Crystal; System; Functional; Remark; Result
clean (111)-oriented copper surface; one impact of a neutral 25 eV Kr atom, projectile launched perpendicular to the surface, aimed to miss one top-layer copper atom by 0.71 Å and another by 1.90 Å, 0 K target, depths taken from the highest host atom, negative above it; r2SCAN molecular dynamics; one trajectory, not a mean; "instantaneous projectile kinetic energy (t = 54.4 fs) 2.61 eV; instantaneous projectile kinetic energy (t = 95.3 fs) 0.35 eV; instantaneous projectile kinetic energy (t = 175.7 fs) 1.25 eV; instantaneous projectile kinetic energy (t = 247.4 fs) 1.35 eV; instantaneous projectile kinetic energy (t = 285.3 fs) 1.35 eV; instantaneous projectile kinetic energy (t = 355.7 fs) 1.32 eV"
rearranged form of amorphous Si3N4 with F and NH; one impact of a neutral 25 eV Cl atom, incident along the normal, on a line that passes 1.77 Å from H 0.7 Å above the top and 1.30 Å from N at the top, slab at 0 K, depths below the host's highest atom, negative above it; r2SCAN molecular dynamics; "one trajectory, not a mean; a learned potential made the glass"; "instantaneous projectile kinetic energy (t = 0.8 fs) 25.21 eV; instantaneous projectile kinetic energy (t = 6.1 fs) 25.38 eV; instantaneous projectile kinetic energy (t = 11.5 fs) 25.24 eV; instantaneous projectile kinetic energy (t = 16.9 fs) 22.88 eV; instantaneous projectile kinetic energy (t = 23.4 fs) 17.02 eV; instantaneous projectile kinetic energy (t = 31.1 fs) 6.80 eV"